{"compound": "Ru(0001) fully covered with fcc-site H", "system": "surface Ru atom (bonded to 4 H and 9 Ru, and to Al of the adsorbate; 0.2 Å above the adsorbate-free surface's top heavy atom; one of 2 alike) beside intact adsorbed AlH3(NMe3), adsorbed at a surface density of 0.99 × 10¹⁴ per cm²", "method": "r2SCAN+rVV10", "shortest Ru–H bond [Å]": 1.66, "max. Ru-H bond distance [Å]": 1.90, "lower end of the Ru–Ru bond-length range [Å]": 2.71, "longest Ru–Ru bond [Å]": 2.84, "r(Ru_surf–Al_ads) [Å]": 2.59}